crystal; case; functional; remark; result
tetragonal (P42/nmc) Hf0.5Zr0.5O2 co-doped with Al on 6.25% and Ti on 3.12% of the cation sites, with compensating vacancies on 1.56% of the O sites; stress-free, one quasi-random Zr15Hf14Al2TiO63 cell; r2SCAN+rVV10; the tetragonal cell is distorted, and is tetragonal only on average; "mean Bader charge on Al atoms 2.58 e; mean Bader charge on Hf atoms 2.73 e; mean Bader charge on Zr atoms 2.69 e; mean Bader charge on Ti atoms 2.35 e; mean Bader charge on O atoms -1.37 e"
Al0.75Sc0.25N in the zinc blende structure with As on 2.08% of anion sites; stress-free, one quasi-random Al36Sc12N47As cell; r2SCAN+rVV10; -; "mean Bader charge on Al atoms 2.48 e; mean Bader charge on Sc atoms 1.87 e; mean Bader charge on N atoms -2.33 e; mean Bader charge on As atoms -2.28 e"
rock salt AlN with Ga on 16.7% of the cation sites and Lu on 16.7% of the cation sites; stress-free, one quasi-random Al32Ga8Lu8N48 cell; r2SCAN+rVV10; -; "mean Bader charge on Al atoms 2.52 e; mean Bader charge on Lu atoms 1.96 e; mean Bader charge on Ga atoms 1.71 e; mean Bader charge on N atoms -2.29 e"
(Mg, Mo) co-doped layered hexagonal AlN with 37.5% Mg and 12.5% Mo on the cation sites, layers held flat; stress-free, one quasi-random Al24Mg18Mo6N48 cell; r2SCAN+rVV10; -; "mean Bader charge on Al atoms 2.51 e; mean Bader charge on Mg atoms 1.70 e; mean Bader charge on Mo atoms 2.20 e; mean Bader charge on N atoms -2.17 e"
rock-salt AlN co-doped with 16.7 at.% In and 16.7 at.% Y (cation basis); stress-free, one quasi-random Al32In8Y8N48 cell; r2SCAN+rVV10; -; "mean Bader charge on Al atoms 2.51 e; mean Bader charge on Y atoms 2.00 e; mean Bader charge on In atoms 1.63 e; mean Bader charge on N atoms -2.28 e"
vacancy-compensated Mg-doped zinc-blende AlN (12.5% of cation sites substituted, 4.17% of N sites vacant); stress-free, one quasi-random Al42Mg6N46 cell; r2SCAN+rVV10; -; "mean Bader charge on Al atoms 2.48 e; mean Bader charge on Mg atoms 1.66 e; mean Bader charge on N atoms -2.48 e"
antipolar orthorhombic (Pbca) Hf0.5Zr0.5O2 with Al on 12.5% of the cation sites and compensating vacancies on 3.12% of the O sites; clamped to the polar phase's (001) plane at 0% biaxial strain, in its own lowest orientation, one quasi-random Hf14Zr14Al4O62 cell; r2SCAN+rVV10; -; "mean Bader charge on Al atoms 2.59 e; mean Bader charge on Hf atoms 2.72 e; mean Bader charge on Zr atoms 2.68 e; mean Bader charge on O atoms -1.39 e"
rock-salt AlN co-doped with 16.7 at.% B and 16.7 at.% Lu (cation basis); stress-free, one quasi-random Al32B8Lu8N48 cell; r2SCAN+rVV10; -; "mean Bader charge on Al atoms 2.51 e; mean Bader charge on Lu atoms 1.97 e; mean Bader charge on B atoms 2.24 e; mean Bader charge on N atoms -2.38 e"